Computed values

Crystal; Case; Theory; Remark; Result
clean Cu(111) single-crystal surface; ordered monolayer of the alcohol C18H38O (R-OH → RO* + ½ H2, R = octadecyl), 2-molecule cell, 5.21 molecules/nm²; optB88-vdW on rev-vdW-DF2 geometries; "this kind of calculation missed its lab check; such changes were mostly too negative; noisy by about 0.05 eV"; coating-induced work function change -1.46 eV
bare monoclinic WO3(001); ordered monolayer of the thiol C12H26S (R-SH → RS* + H*, R = dodecyl, H* on a surface anion), 1.84 molecules per nm², 1 per cell; r2SCAN+rVV10 on rev-vdW-DF2 geometries; "this kind of calculation missed its lab check; such changes were mostly too negative; protons moved, so the layer isn't quite the equation's product"; work function shift ΔΦ on coating (vacuum-level step, excluding band bending) -1.21 eV
clean Cu2O(111); ordered monolayer of C6H6O (R-OH → RO* + H*, R = phenyl, H* on a surface anion), 3-molecule cell, 4.84 molecules/nm²; r2SCAN+rVV10 on rev-vdW-DF2 geometries; "this kind of calculation missed its lab check; such changes were mostly too negative; a non-stoichiometric surface may be more stable; not every molecule is bonded to the surface; protons moved, so the layer isn't quite the equation's product; includes a rearrangement of the surface"; work function shift ΔΦ on coating (vacuum-level step, excluding band bending) -0.36 eV
clean Mo(110) single-crystal surface; ordered monolayer of the amine C18H39N (R-NH2 → RNH2*, R = octadecyl), 1-molecule cell, 3.58 molecules/nm²; r2SCAN+rVV10 on rev-vdW-DF2 geometries; "this kind of calculation missed its lab check; such changes were mostly too negative"; coating-induced work function change -2.34 eV
clean Co(0001) single-crystal surface; ordered monolayer of the sulfonic acid C4H10O3S (R-SO3H → RSO3* + ½ H2, R = butyl), 1-molecule cell, 4.76 molecules/nm²; optB88-vdW on rev-vdW-DF2 geometries; "this kind of calculation missed its lab check; such changes were mostly too negative; noisy by about 0.05 eV"; coating-induced work function change -0.74 eV
bare anatase TiO2(101); ordered monolayer of the carboxylic acid C11H5F17O2 (R-COOH → RCOO* + H*, R = 1H,1H,2H,2H-perfluorodecyl, H* on a surface anion), 2.07 molecules per nm², 2 per cell; optB88-vdW on rev-vdW-DF2 geometries; "this kind of calculation missed its lab check; such changes were mostly too negative"; work function shift ΔΦ on coating (vacuum-level step, excluding band bending) -0.46 eV
clean TiN(100); ordered monolayer of the amine C6H7N (R-NH2 → RNH2*, R = phenyl), 2-molecule cell, 4.48 molecules/nm²; r2SCAN+rVV10 on rev-vdW-DF2 geometries; "this kind of calculation missed its lab check; such changes were mostly too negative"; coating-induced work function change -0.91 eV
pristine α-Al2O3(0001); ordered monolayer of the amine C18H39N (R-NH2 → RNH2*, R = octadecyl), 1-molecule cell, 2.56 molecules/nm²; optB88-vdW on rev-vdW-DF2 geometries; "this kind of calculation missed its lab check; such changes were mostly too negative"; work function shift ΔΦ on coating (vacuum-level step, excluding band bending) -1.74 eV